Task: estimate the HSE06 hybrid DFT result for MgBe$_{2}$P$_{2}$ (11$\bar{2}$0) (P$\bar{3}$m1) (film 5.4 angstroms in thickness).
Answer: electron affinity 4.34 eV

Q: What does DFT (PBEsol) give for ordered Ba$_{0.8}$Ca$_{0.2}$F$_{2}$ (I4/m)?
A: The energy of formation is -3.89 eV per atom.

Q: What does BLYP give for OsRuP$_{4}$ (1 1 0) (P2/m) (film 10.1 angstroms in thickness) (remark: doubtful: it includes the strain energy of another functional's geometry)?
A: The surface energy is 1.02 J/m².

Q: What does vdW-DF2 give for Mg$_{4}$Sn$_{3}$ (Immm)?
A: The density of states within about 0.2 eV of the Fermi level is 0.386 states/eV per atom.

Task: estimate the DFT (PBEsol) result for IrCo$_{4}$Al$_{5}$ (1 1 0) (P4/mmm) (film 6.1 angstroms in thickness).
Answer: density of states within about 0.2 eV of the Fermi level 0.802 states/eV per atom

Task: estimate the PET-OMat-S (machine-learned potential) result for Hf2TiSi2 (P4/mbm).
Answer: energy of formation -0.80 eV per atom

Q: What does HSE06 hybrid DFT give for W$_{2}$MoCrN$_{4}$ (11$\bar{2}$0) (P$\bar{6}$m2) (film 5.6 angstroms in thickness) (remark: doubtful: it includes the strain energy of another functional's geometry)?
A: The surface energy is 2.19 J/m².

Q: What does HSEsol give for a sheet of Sn2O3?
A: The electron affinity is 3.12 eV.

Q: What does mBEEF give for the point defect As$_{\mathrm{Se}}$ (site 2 of 2) in ordered Mg$_{0.5}$Zn$_{0.5}$Se (Pmc2$_{1}$) (1 out of 16)?
A: The calculated widest gap near the Fermi level is 1.752 eV and the calculated gap between filled and empty levels is 0.656 eV.

Task: estimate the HSE06 hybrid DFT result for the point defect v$_{\mathrm{As}}^{×}$ (site 2 of 3) in Sr$_{2}$Cu$_{3}$NiAs$_{4}$ (P$\bar{4}$m2) (30-atom supercell, referenced to the pure elements) (remark: doubtful: it includes the strain energy of another functional's geometry).
Answer: defect formation energy 0.49 eV

Q: What does DFT (PBEsol) give for Nb$_{2}$BAs (11$\bar{2}$0) (P6$_{3}$/mmc) (film 5.0 angstroms in thickness)?
A: The work function is 4.17 eV.

Task: estimate the DFT-LDA result for YNi$_{2}$Zn$_{4}$ (P4$_{2}$/mnm).
Answer: density of states within about 0.4 eV of the Fermi level 0.435 states/eV per atom

Task: estimate the MACE-MPA-0 (machine-learned potential) result for the point defect Ti$_{\mathrm{Zr}}$ in Sc$_{3}$ZrSn$_{2}$N$_{2}$ (P3m1) (1 out of 4).
Answer: substitution energy 0.23 eV

Task: estimate the HSE06 hybrid DFT result for a neutral Au interstitial in Au6CuInSn8 (P-3m1) (48-atom cell).
Answer: density of states within about 0.4 eV of the Fermi level 0.306 states/eV per atom

Q: What does DFT (PBEsol) give for the point defect v$_{\mathrm{Mn}}^{×}$ (next to 3 Co, 3 Mn and 6 Nb) in Nb$_{3}$Mn$_{5}$Co$_{3}$Al (P3m1) (36-atom supercell, referenced to the pure elements) (remark: doubtful: the cells may be in different spin or electronic states, so their differences needn't come from the stated change)?
A: The defect formation energy is 2.75 eV.

Task: estimate the DFT (PBEsol) result for BaAuIn$_{2}$Si (1 0 0) (I4mm) (film 9.2 angstroms in thickness).
Answer: surface energy 0.75 J/m²

Q: What does DFT (PBEsol) give for a (10$\bar{1}$0)-cut slab of Sc$_{3}$RhNi$_{2}$Sn$_{3}$ (≈13-Å-thick layer, indices in the ordered crystal's lattice basis)?
A: The lattice constant a is 3.487 Å, the lattice constant b is 7.254 Å, the mean distance to the nearest neighbour is 2.640 Å and the height between the outermost atoms is 10.87 Å.

Task: estimate the HSE06 hybrid DFT result for the (1 1 1) surface of dinickel silicide (Ni$_{2}$Si) (Fm$\bar{3}$m) (film 6.1 angstroms in thickness).
Answer: calculated band gap 0.00 eV
Experiment gives bulk Ni2Si (Pnma) a band gap of 0 eV (metallic, no gap).

Q: What does r2SCAN meta-GGA give for Ca$_{2}$Ni$_{6}$Cu$_{3}$Ag (Imm2)?
A: The density is 7.047 g/cm³, the mean distance to the nearest neighbour is 2.500 Å, the lattice constant a is 4.956 Å, the lattice constant b is 8.091 Å, the lattice constant c is 8.589 Å and the mean distance from Cu to its 6 nearest neighbours is 2.456 Å.

Q: What does r2SCAN+rVV10 give for Sc$_{3}$Ag$_{4}$Ge$_{2}$ (P31m)?
A: The density of states within about 0.4 eV of the Fermi level is 0.440 states/eV per atom.

Q: What does r2SCAN meta-GGA give for the (11$\bar{2}$0) surface of potassium tantalate (KTaO$_{3}$) (R$\bar{3}$) (film 8.1 angstroms in thickness)?
A: The surface energy is 0.63 J/m².

Q: What does DFT-LDA give for ordered SrSn$_{0.75}$Ge$_{0.25}$ (Pmm2)?
A: The density of states within about 0.4 eV of the Fermi level is 0.434 states/eV per atom.

Task: estimate the OFR2 result for Al$_{4}$NPAs$_{2}$ (Pmm2).
Answer: density of states within about 0.4 eV of the Fermi level 0.041 states/eV per atom

Task: estimate the HSE06+D3(BJ) result for the point defect Ta$_{\mathrm{i}}^{×}$ in TaMoSSe$_{3}$ (P3m1) (48-atom supercell, referenced to the pure elements) (remark: doubtful: it includes the strain energy of another functional's geometry).
Answer: defect formation energy -0.38 eV

Task: estimate the rev-vdW-DF2 result for CsCl-type ruthenium monosilicide.
Answer: density of states within about 0.4 eV of the Fermi level 0.167 states/eV per atom

Q: What does r2SCAN+rVV10 give for vanadium diselenide (VSe$_{2}$) (R3m)?
A: The largest spin moment on one atom is 1.117 μB.

Task: estimate the DFT (PBEsol) result for a neutral O interstitial in Ca2MnWO6 (P21/c) (40-atom cell, from the pure elements) (remark: not the ground state).
Answer: defect formation energy -0.52 eV

Task: estimate the r2SCAN+D4 result for ordered Mg$_{0.2}$Cd$_{0.8}$Se (Cm).
Answer: calculated smallest direct gap 1.399 eV

Q: What does r2SCAN meta-GGA give for SrZnGa$_{2}$Sn (1 0 0) (Imm2) (film 8.9 angstroms in thickness)?
A: The work function is 3.92 eV.

Task: estimate the r2SCAN meta-GGA result for CaRhGa$_{3}$ (I4mm).
Answer: volume 19.0 Å³ per atom

Task: estimate the SG4 result for LaNb$_{2}$Al$_{4}$ (1 0 0) (I4/mmm) (film 10.5 angstroms in thickness).
Answer: density of states within about 0.2 eV of the Fermi level 0.748 states/eV per atom

Q: What does rVV10 give for an isolated sheet of MnNiSTe (R3m) (number of layers: 3)?
A: The cleavage energy is 0.50 J/m².